Simulation summary

compound & system & theory & remark & result \\
\hline
underdense amorphous InGaZnO$_4$ of density 4.75 g/cm³ & O atom (bonded to 3 In and 1 Ga; 2.47 Å from the defect) at interstitial H (charge -1; as H on metal; nearest metals In at 1.9 Å, Zn at 1.9 Å, In at 2.3 Å, Ga at 3.1 Å and In at 3.3 Å) & HSE06 on r2SCAN geometries & such values missed their lab check; a learned potential made the glass; usually not the lowest form at this charge; includes a lasting rearrangement of the glass & ¹⁷O quadrupole coupling C_Q (eQV_zz/h) -3.05 MHz \\
amorphous SiO$_2$ film surface with an areal OH density of 4.1/nm² & reaction [CHO2]* + HfCp(NMe2)3 → NMe2* + [CHO2]Hf(C5H5)(NMe2)2 (HfCp(NMe2)3 = (cyclopentadienyl)tris(dimethylamido)hafnium) at a full inhibitor layer of HCOOH (bound by HCOOH + OH* → CHO2* + H2O; 4.1 per nm²), less one molecule per cell,, 1.45 nm² supercell, gas pressure 10 Pa & transition-state theory on optB88-vdW//r2SCAN+rVV10 & not checked against measurements; from a constrained structure, not a true saddle; one patch of a glass that a learned potential made; the slab has a lower form; with estimated vibrations & log10(k/s⁻¹) from the adsorbed state at 250 °C 1.8 \\
the reaction Ru(C2H5)* → Ru(C2H4)* + H* on Ru(10-15) & - & harmonic transition-state theory on RPBE//rev-vdW-DF2 & the barrier may be too low, as DFT didn't follow the whole path & log10 of the forward rate constant in s⁻¹ at 200 °C 12.9; log10 of the forward rate constant in s⁻¹ at 300 °C 13.1; log10 of the forward rate constant in s⁻¹ at 400 °C 13.1; log10 k$_b$ (s⁻¹ per site, unit coverages) at 300 °C 8.8 \\